Calculations on Zr3Co3GaSi2 (11-20) in P-62m with r²SCAN yield a surface energy of 2.36 J/m2.

Calculations on Zn2Ti3O8 in Cmce with r²SCAN yield a shear modulus of 51 GPa and a Young's modulus of 136 GPa.

With r²SCAN, we obtain for SrCuZnF7 in P-1 a density of 4.81 g/cm³, an energy above competing phases of -15 meV/atom and a cohesive energy of 4.06 eV/atom.

Calculations on RhP in Pbca with r2SCAN+rVV10 yield a volume of 14.7 Å³/atom.

Calculations on ZrNb5C6 (10-1) in C2/m with r²SCAN yield a work function of 3.49 eV.

With r²SCAN, we obtain for CaCuNiTe3 in P3 an energy of formation of -0.69 eV/atom.

With r²SCAN, we obtain for YRuSiO6 in P-31c a density of 5.14 g/cm³, an energy above competing phases of 37 meV/atom and a cohesive energy of 6.08 eV/atom.

Calculations on LaMg3N3 in P63/mmc with r²SCAN yield an energy of formation of -1.02 eV/atom.

With G0W0 with the Bethe-Salpeter equation (from r2SCAN), we obtain for RbB2F7 in C2 a theoretical optical gap by G0W0 and the Bethe-Salpeter equation of 11.51 eV, an energy of the lowest direct exciton by G0W0 and the Bethe-Salpeter equation of 11.51 eV and a theoretical binding energy of the exciton that the optical gap counts of 1.89 eV.

Calculations on Bi2CoSnO6 in Pc with r2SCAN+U+rVV10 yield a net moment of 0.00 μB/atom.

Calculations on NaTiVO5 in P21/c (no spin) with r²SCAN yield a theoretical band gap of 3.16 eV.

With HSE, we obtain for V6SiO8 in P6_3mc a largest atomic moment of 2.10 μB and a magnetisation of 0.00 T.

With r²SCAN, we obtain for Zn2O in P2_1 a density of 6.26 g/cm³, an energy above competing phases of 46 meV/atom, a cohesive energy of 2.97 eV/atom and a states at Fermi level of 0.09 per eV per atom.

With r²SCAN, we obtain for FeIr3 in Pm-3m a volume of 13.8 Å³/atom.

With r2SCAN+rVV10, we obtain for BaMgTiTe4 in I-4 a shear modulus of 10 GPa and a Young's modulus of 27 GPa.

With r2SCAN+rVV10, we obtain for Ca2ScAsS2 in I4/mmm an energy of formation of -2.18 eV/atom.

With r²SCAN, we obtain for Ni7Fe2Si3O16 in R3m a bulk modulus of 215 GPa.

Calculations on La2AlSe5 in Pmc2_1 with r2SCAN+rVV10 yield a volume of 26.0 Å³/atom.

Calculations on Ta4Si in Ccce with r²SCAN yield an energy of formation of -0.29 eV/atom.

With r²SCAN, we obtain for Lu3MgZrN5 in Cm a volume of 12.6 Å³/atom.

With r2SCAN+U, we obtain for NiFe2SiO6 in C2/m a density of 4.84 g/cm³ and an energy above competing phases of 73 meV/atom.

With r2SCAN+U, we obtain for Ti2RuO5 in Pmn21 a largest atomic moment of 0.94 μB.

Calculations on RhNb3O10 in Pm with r²SCAN yield a largest atomic moment of 0.46 μB, a magnetisation of 0.00 T and a lead of parallel spins over the best other order of -18 meV per magnetic atom.

With r²SCAN, we obtain for L10 MnPd in P4/mmm a bulk modulus of 143 GPa.